According to DFT (PBEsol), the (010) facet of lautite (CuAsS) [Pnma] (film 7.5 angstroms in thickness) has an average nearest-neighbor distance ⟨d<sub>NN</sub>⟩ of 2.237 angstrom, a slab thickness between the outermost nuclei of 5.930 angstrom and a shortest nearest-neighbor distance of 2.201 angstrom. At the DFT (PBEsol) level, a (001) film of WNbSi4 (about 12 Å thick, with Ge for the outermost Si) shows an average nearest-neighbor distance ⟨d<sub>NN</sub>⟩ of 2.600 angstrom, a vertical distance between the top and bottom atoms of 10.71 angstrom and a distance from a substituted site to the nearest host atom in the film of 2.609 angstrom. According to DFT (PBEsol), a (110) surface slab of InTe (≈13 Å thick, In → Hg substitution at the outermost In sites) has an average nearest-neighbor distance ⟨d<sub>NN</sub>⟩ of 2.982 angstrom, a vertical distance between the top and bottom atoms of 10.95 angstrom and a distance from a substituted site to the nearest host atom in the film of 3.079 angstrom. At the DFT (PBEsol) level, tetragonal In (101) [I4/mmm] (film 16.2 angstroms in thickness) shows an average nearest-neighbor distance ⟨d<sub>NN</sub>⟩ of 3.264 angstrom and a slab thickness between the outermost nuclei of 13.50 angstrom. At the DFT (PBEsol) level, a (100) surface slab of Ga<sub>2</sub>Ta<sub>3</sub> (≈10 Å thick, Ga → Pb substitution at the outermost Ga sites) shows an average nearest-neighbor distance ⟨d<sub>NN</sub>⟩ of 2.647 angstrom, a vertical distance between the top and bottom atoms of 9.834 angstrom and a distance from a substituted site to the nearest host atom in the film of 2.873 angstrom. At the DFT (r2SCAN) level, the (11-20) surface of CaCd2P2 [P-3m1] (8.5 Å film) shows an average nearest-neighbor distance ⟨d<sub>NN</sub>⟩ of 2.659 angstrom, a slab thickness between the outermost nuclei of 6.629 angstrom and a shortest nearest-neighbor distance of 2.589 angstrom. At the DFT (PBE) level, a (100) surface slab of ordered RuGe<sub>0.5</sub>Si<sub>0.5</sub> (≈10 Å thick, Ge → Sn substitution at the outermost Ge sites) shows an average nearest-neighbor distance ⟨d<sub>NN</sub>⟩ of 2.459 angstrom, a vertical distance between the top and bottom atoms of 8.851 angstrom and a distance from a substituted site to the nearest host atom in the film of 2.683 angstrom. According to DFT-LDA, the (11-20) surface of MgSnSSe [R3m] (7.8 Å film) has an average nearest-neighbor distance ⟨d<sub>NN</sub>⟩ of 2.510 angstrom, a slab thickness between the outermost nuclei of 6.465 angstrom and a shortest nearest-neighbor distance of 2.436 angstrom. According to DFT (PBEsol), hcp Cd (0001) (film 5.6 angstroms in thickness) has an average nearest-neighbor distance ⟨d<sub>NN</sub>⟩ of 2.939 angstrom, a slab thickness between the outermost nuclei of 2.728 angstrom and a shortest nearest-neighbor distance of 2.939 angstrom. According to PBE+D3(BJ), a two-dimensional (2D) nanosheet of rhombohedral SbGaSe<sub>2</sub>Te [R3m] (1 ML) has an average nearest-neighbor distance ⟨d<sub>NN</sub>⟩ of 2.764 angstrom, a vertical distance between the top and bottom atoms of 6.621 angstrom and a unit cell dimension a of 3.928 angstrom. At the DFT (PBE) level, cotunnite-type CaF<sub>2</sub> (010) (film 5.5 angstroms in thickness) shows an average nearest-neighbor distance ⟨d<sub>NN</sub>⟩ of 2.222 angstrom, a slab thickness between the outermost nuclei of 5.162 angstrom and a shortest nearest-neighbor distance of 2.159 angstrom. According to DFT (PBE), tetragonal ZnO (100) [P4<sub>2</sub>/mnm] (film 8.4 angstroms in thickness) has an average nearest-neighbor distance ⟨d<sub>NN</sub>⟩ of 1.918 angstrom, a slab thickness between the outermost nuclei of 6.180 angstrom and a shortest nearest-neighbor distance of 1.871 angstrom. According to DFT (PBEsol), rhombohedral ordered AlP<sub>0.6</sub>As<sub>0.4</sub> (11-20) [R3m] (film 7.9 angstroms in thickness) has an average nearest-neighbor distance ⟨d<sub>NN</sub>⟩ of 2.367 angstrom, a slab thickness between the outermost nuclei of 6.600 angstrom and a shortest nearest-neighbor distance of 2.325 angstrom. At the DFT (PBEsol) level, hexagonal TaP (11-20) [P-6m2] (film 8.2 angstroms in thickness) shows an average nearest-neighbor distance ⟨d<sub>NN</sub>⟩ of 2.478 angstrom, a slab thickness between the outermost nuclei of 6.690 angstrom and a shortest nearest-neighbor distance of 2.450 angstrom. According to DFT (PBEsol), the (11-20) surface of TiSiC2 [R3m] (9.5 Å film) has an average nearest-neighbor distance ⟨d<sub>NN</sub>⟩ of 1.891 angstrom, a slab thickness between the outermost nuclei of 8.198 angstrom and a shortest nearest-neighbor distance of 1.807 angstrom. According to PBE+D3(BJ), a sheet of ZrTiS2Se2 [Pm] (1 layer) has an average nearest-neighbor distance ⟨d<sub>NN</sub>⟩ of 2.499 angstrom, a vertical distance between the top and bottom atoms of 3.068 angstrom, a unit cell dimension a of 3.569 angstrom and a b of 6.174 angstrom. At the DFT (PBE) level, the (11-20) surface of TaNbN2 [P-6m2] (6.0 Å film) shows an average nearest-neighbor distance ⟨d<sub>NN</sub>⟩ of 2.070 angstrom, a slab thickness between the outermost nuclei of 4.405 angstrom and a shortest nearest-neighbor distance of 2.004 angstrom. At the PBE+D3(BJ) level, a two-dimensional (2D) nanosheet of rhombohedral MoSeTe [R3m] (4L) shows an average nearest-neighbor distance ⟨d<sub>NN</sub>⟩ of 2.595 angstrom, a vertical distance between the top and bottom atoms of 23.28 angstrom and a mean interlayer distance of 6.597 angstrom. According to DFT (PBE), orthorhombic Ta<sub>2</sub>O<sub>5</sub> (110) [Cmmm] (film 11.1 angstroms in thickness) has an average nearest-neighbor distance ⟨d<sub>NN</sub>⟩ of 1.915 angstrom, a slab thickness between the outermost nuclei of 9.587 angstrom and a shortest nearest-neighbor distance of 1.841 angstrom. At the DFT (PBE) level, orthorhombic RhGe (001) (film 6.5 angstroms in thickness) shows an average nearest-neighbor distance ⟨d<sub>NN</sub>⟩ of 2.461 angstrom, a slab thickness between the outermost nuclei of 5.448 angstrom and a shortest nearest-neighbor distance of 2.456 angstrom. According to DFT (PBEsol), bronze-phase TiO<sub>2</sub> (110) (film 3.6 angstroms in thickness) has an average nearest-neighbor distance ⟨d<sub>NN</sub>⟩ of 1.817 angstrom, a slab thickness between the outermost nuclei of 2.944 angstrom and a shortest nearest-neighbor distance of 1.784 angstrom. At the DFT (PBEsol) level, wurtzite BeO (10-10) [P6<sub>3</sub>mc] (film 9.3 angstroms in thickness) shows an average nearest-neighbor distance ⟨d<sub>NN</sub>⟩ of 1.586 angstrom, a slab thickness between the outermost nuclei of 7.703 angstrom and a shortest nearest-neighbor distance of 1.501 angstrom. According to DFT-LDA, the (110) surface of AlSb [F-43m] (6.5 Å film) has an average nearest-neighbor distance ⟨d<sub>NN</sub>⟩ of 2.639 angstrom, a slab thickness between the outermost nuclei of 4.834 angstrom and a shortest nearest-neighbor distance of 2.631 angstrom. At the DFT (PBEsol) level, the (110) surface of PdNiGeSi [Pmm2] (7.0 Å film) shows an average nearest-neighbor distance ⟨d<sub>NN</sub>⟩ of 2.411 angstrom, a slab thickness between the outermost nuclei of 4.747 angstrom and a shortest nearest-neighbor distance of 2.355 angstrom. At the DFT (PBE) level, a two-dimensional (2D) nanosheet of Sn<sub>2</sub>Ge<sub>2</sub>H (bromine replacing the outermost hydrogen) shows an average nearest-neighbor distance ⟨d<sub>NN</sub>⟩ of 2.548 angstrom, a vertical distance between the top and bottom atoms of 16.49 angstrom and a distance from a substituted site to the nearest host atom in the film of 2.505 angstrom. At the PBE+D3(BJ) level, a two-dimensional (2D) nanosheet of trigonal In<sub>2</sub>Cd<sub>2</sub>O<sub>5</sub> [P-3m1] (2L) shows an average nearest-neighbor distance ⟨d<sub>NN</sub>⟩ of 2.243 angstrom and a vertical distance between the top and bottom atoms of 22.59 angstrom. At the DFT (PBEsol) level, rhombohedral MnNi (10-10) [R-3m] (film 7.7 angstroms in thickness) (remark: doubtful) shows an average nearest-neighbor distance ⟨d<sub>NN</sub>⟩ of 2.342 angstrom, a slab thickness between the outermost nuclei of 6.837 angstrom and a shortest nearest-neighbor distance of 2.248 angstrom. At the DFT (PBEsol) level, monoclinic ordered Ge<sub>0.5</sub>Si<sub>0.5</sub>O<sub>2</sub> (001) [P2<sub>1</sub>] (film 14.1 angstroms in thickness) shows an average nearest-neighbor distance ⟨d<sub>NN</sub>⟩ of 1.647 angstrom, a slab thickness between the outermost nuclei of 13.67 angstrom and a shortest nearest-neighbor distance of 1.619 angstrom. According to DFT (PBE), Heusler SnCo<sub>2</sub>Ti (110) [Fm-3m] (film 8.6 angstroms in thickness) has an average nearest-neighbor distance ⟨d<sub>NN</sub>⟩ of 2.482 angstrom, a slab thickness between the outermost nuclei of 6.986 angstrom and a shortest nearest-neighbor distance of 2.395 angstrom. According to DFT (PBE), tetragonal ZrHfCN (110) [P4/mmm] (film 9.2 angstroms in thickness) has an average nearest-neighbor distance ⟨d<sub>NN</sub>⟩ of 2.222 angstrom, a slab thickness between the outermost nuclei of 7.088 angstrom and a shortest nearest-neighbor distance of 2.125 angstrom. At the DFT (PBE) level, orthorhombic Al<sub>2</sub>Ti (100) [Cmmm] (film 7.9 angstroms in thickness) shows an average nearest-neighbor distance ⟨d<sub>NN</sub>⟩ of 2.756 angstrom, a slab thickness between the outermost nuclei of 6.106 angstrom and a shortest nearest-neighbor distance of 2.734 angstrom. According to DFT (PBE), fcc Co (110) (film 10.0 angstroms in thickness) has an average nearest-neighbor distance ⟨d<sub>NN</sub>⟩ of 2.403 angstrom, a slab thickness between the outermost nuclei of 8.453 angstrom and a shortest nearest-neighbor distance of 2.362 angstrom.